DFT results

Q: What does r²SCAN give for Ge₅Sn₁₂ (space group Fd3̄m)?
A: The density is 4.85 g/cm3 and the atomization energy per atom is 3.37 eV/atom.

Task: estimate the r2SCAN+rVV10 result for CY (space group Pbam).
Answer: density 4.85 g/cm3, energy above the lowest-energy combination of other phases 7 meV atom⁻¹, atomization energy per atom 6.50 eV/atom and density of states at the Fermi energy 0.31 per eV per atom

Task: estimate the r²SCAN result for EuNd₂Se₆V (space group P3̄m1).
Answer: density 6.07 g/cm3, energy above the lowest-energy combination of other phases 217 meV atom⁻¹ and density of states at the Fermi energy 0.40 per eV per atom

Q: What does r2SCAN+U give for CrO₄V (space group Cmm2)?
A: The density is 4.66 g/cm3.

Task: estimate the r²SCAN result for GeMn₃Ta₂ (space group P3̄m1).
Answer: density 12.41 g/cm3, energy above the lowest-energy combination of other phases 132 meV atom⁻¹, atomization energy per atom 5.00 eV/atom and density of states at the Fermi energy 0.53 per eV per atom

Task: estimate the r2SCAN+U result for Nb₂O₄Ti (space group R3̄m).
Answer: density 5.23 g/cm3, energy above the lowest-energy combination of other phases 269 meV atom⁻¹ and density of states at the Fermi energy 0.16 per eV per atom

Q: What does r²SCAN give for LaN₅Sr₃W (space group P2₁/m)?
A: The density is 6.11 g/cm3, the energy above the lowest-energy combination of other phases is 29 meV atom⁻¹ and the atomization energy per atom is 5.35 eV/atom.

Q: What does r²SCAN give for Lu3MgZrN5 (space group P3m1)?
A: The density is 9.03 g/cm3, the energy above the lowest-energy combination of other phases is 40 meV atom⁻¹ and the atomization energy per atom is 6.28 eV/atom.

Task: estimate the r2SCAN+rVV10 result for Ga₃Te₂ (space group P3m1).
Answer: density 5.37 g/cm3, energy above the lowest-energy combination of other phases 77 meV atom⁻¹, atomization energy per atom 3.08 eV/atom and density of states at the Fermi energy 0.17 per eV per atom

Q: What does r2SCAN+U give for MgO₆Sc₂Si (space group Pbcm) (without spin polarization)?
A: The density is 3.62 g/cm3.

Task: estimate the r2SCAN+rVV10 result for Au₅S₄Sb (space group P1).
Answer: density 8.80 g/cm3, energy above the lowest-energy combination of other phases 76 meV atom⁻¹ and atomization energy per atom 3.46 eV/atom

Q: What does r²SCAN give for Cu3InO3 (space group C2/c)?
A: The density is 6.48 g/cm3, the energy above the lowest-energy combination of other phases is 61 meV atom⁻¹, the atomization energy per atom is 4.16 eV/atom and the density of states at the Fermi energy is 0.03 per eV per atom.

Q: What does r2SCAN+U give for sarcopside-type Ni₃O₈P₂?
A: The density is 4.38 g/cm3 and the energy above the lowest-energy combination of other phases is -31 meV atom⁻¹.

Q: What does r²SCAN give for Ba₂CuSe₃ (space group Amm2)?
A: The density is 5.41 g/cm3, the energy above the lowest-energy combination of other phases is 104 meV atom⁻¹ and the atomization energy per atom is 4.16 eV/atom.

Q: What does r²SCAN give for InNbO₃ (space group P2₁/c)?
A: The density is 5.84 g/cm3, the energy above the lowest-energy combination of other phases is 22 meV atom⁻¹ and the atomization energy per atom is 5.80 eV/atom.

Q: What does r2SCAN+U+rVV10 give for AuCr₂O₄Sb (space group R3̄m)?
A: The density is 7.94 g/cm3, the energy above the lowest-energy combination of other phases is 210 meV atom⁻¹ and the density of states at the Fermi energy is 0.10 per eV per atom.

Task: estimate the r²SCAN result for Ge₂Mo₃ (space group I4/mcm).
Answer: density 9.57 g/cm3, energy above the lowest-energy combination of other phases 86 meV atom⁻¹, atomization energy per atom 5.00 eV/atom and density of states at the Fermi energy 0.55 per eV per atom

Q: What does r2SCAN+rVV10 give for CuO₄Se (space group Pnma)?
A: The density is 4.72 g/cm3 and the atomization energy per atom is 3.78 eV/atom.

Q: What does r2SCAN+rVV10 give for Mg₂Sc₂Se₅ (space group P3̄m1)?
A: The density is 3.83 g/cm3 and the atomization energy per atom is 4.37 eV/atom.

Task: estimate the r²SCAN result for Ag₃B₂ (space group P3̄).
Answer: density 8.70 g/cm3, energy above the lowest-energy combination of other phases 93 meV atom⁻¹, atomization energy per atom 4.11 eV/atom and density of states at the Fermi energy 0.17 per eV per atom

Task: estimate the r2SCAN+rVV10 result for rock-salt AsSc (space group Fm3̄m).
Answer: density 4.90 g/cm3, energy above the lowest-energy combination of other phases -405 meV atom⁻¹, atomization energy per atom 5.25 eV/atom and density of states at the Fermi energy 0.11 per eV per atom
Experiment gives it a cohesive energy of 945 kJ/mol (heats of formation).

Q: What does r2SCAN+rVV10 give for Ag₂SbZn (space group C2/m)?
A: The density is 8.75 g/cm3, the energy above the lowest-energy combination of other phases is 35 meV atom⁻¹, the atomization energy per atom is 2.71 eV/atom and the density of states at the Fermi energy is 0.30 per eV per atom.

Task: estimate the r²SCAN result for Zr3BN5 (space group Pbam).
Answer: density 5.54 g/cm3, energy above the lowest-energy combination of other phases 96 meV atom⁻¹ and atomization energy per atom 6.86 eV/atom

Task: estimate the r²SCAN result for Al₁₅ScTi₄ (space group I4/m).
Answer: density 3.32 g/cm3, energy above the lowest-energy combination of other phases 35 meV atom⁻¹, atomization energy per atom 4.25 eV/atom and density of states at the Fermi energy 0.43 per eV per atom

Q: What does r²SCAN give for Y3NiHfN5 (space group C2/m)?
A: The density is 7.44 g/cm3 and the atomization energy per atom is 6.30 eV/atom.

Q: What does r2SCAN+rVV10 give for MgSn5N4 (space group P-3m1)?
A: The density is 6.94 g/cm3, the energy above the lowest-energy combination of other phases is 74 meV atom⁻¹, the atomization energy per atom is 3.99 eV/atom and the density of states at the Fermi energy is 0.15 per eV per atom.

Task: estimate the r²SCAN result for B₄Mn₂W (space group Immm).
Answer: density 9.37 g/cm3, energy above the lowest-energy combination of other phases 37 meV atom⁻¹, atomization energy per atom 5.99 eV/atom and density of states at the Fermi energy 0.29 per eV per atom

Q: What does r²SCAN give for CuNiSi₂ (space group Pmmn)?
A: The density is 5.89 g/cm3, the energy above the lowest-energy combination of other phases is 11 meV atom⁻¹, the atomization energy per atom is 4.74 eV/atom and the density of states at the Fermi energy is 0.19 per eV per atom.

Task: estimate the r²SCAN result for Lu6Co19Ru4 (space group F-43m).
Answer: density 10.46 g/cm3, energy above the lowest-energy combination of other phases 26 meV atom⁻¹, atomization energy per atom 5.02 eV/atom and density of states at the Fermi energy 0.75 per eV per atom

Q: What does r2SCAN+rVV10 give for Bi2SbSe5 (space group C2/m)?
A: The density is 6.86 g/cm3, the energy above the lowest-energy combination of other phases is 36 meV atom⁻¹ and the atomization energy per atom is 3.00 eV/atom.

Q: What does r²SCAN give for ClCsO₄ (space group Cm)?
A: The density is 2.81 g/cm3, the energy above the lowest-energy combination of other phases is 50 meV atom⁻¹ and the atomization energy per atom is 2.94 eV/atom.
In experiments on ClCsO4 (Pnma), the density is 3.33 g/cm³ (277 K).

Q: What does r2SCAN+rVV10 give for Mo₂O₅Sn (space group P2₁/c)?
A: The density is 6.28 g/cm3, the energy above the lowest-energy combination of other phases is 18 meV atom⁻¹, the atomization energy per atom is 5.68 eV/atom and the density of states at the Fermi energy is 0.12 per eV per atom.